A (111) slab of In3Mg5 (Fmmm, #69) (terminated by half a plane of In, with Mg, In and Mg beneath) was studied in DFT-r2SCAN, where its half the trace of the surface stress tensor (tensile positive) equals 0.9 N/m.
Within DFT-r2SCAN, a neutral arsenic monovacancy in As2BaCr2 (I4/mmm, #139) (As-rich) is found to have an unrelaxed defect formation energy of 3.02 eV and a net magnetic moment change Δμ of 0.0 Bohr magnetons.